Q: What does WC give for cubic vanadium palladium antimonide (V6PdSb) [Pm-3] (remark: doubtful: it includes the strain energy of another functional's geometry)?
A: The formation energy is -0.1 eV per atom.

Q: What does r2SCAN give for cubic strontium zinc oxide (Sr3ZnO) [Pm-3m]?
A: The formation energy is -1.2 eV per atom.

Task: estimate the PBEsol result for cubic SrCaZnGa intermetallic [F-43m].
Answer: formation energy -0.3 eV per atom

Q: What does r2SCAN give for triclinic Cd2PbS2Se [P1]?
A: The formation energy is -0.7 eV per atom.

Q: What does PBEsol give for orthorhombic V5Ir intermetallic [Cmmm]?
A: The formation energy is -0.3 eV per atom.

Task: estimate the PBEsol result for tetragonal Nb3TiCN3 [P4mm].
Answer: formation energy -1.2 eV per atom

Q: What does rev-vdW-DF2 give for InSbGeTe4 [R3m] (remark: doubtful: it includes the strain energy of another functional's geometry)?
A: The formation energy is -0.2 eV per atom.

Q: What does PBEsol give for monoclinic Be2Si2PSb3 [C2]?
A: The formation energy is 0.0 eV per atom.

Task: estimate the r2SCAN result for orthorhombic barium tin sulfide (Ba2SnS4) [Ama2].
Answer: formation energy -1.7 eV per atom

Task: estimate the PBEsol result for ZrCo5 [F-43m].
Answer: formation energy -0.1 eV per atom

Task: estimate the WC result for trigonal silver thallium gallium fluoride (AgTl2GaF6) [P-3m1] (remark: doubtful: it includes the strain energy of another functional's geometry).
Answer: formation energy -1.9 eV per atom

Q: What does r2SCAN give for YW2B6 [P6/mmm]?
A: The formation energy is -0.3 eV per atom.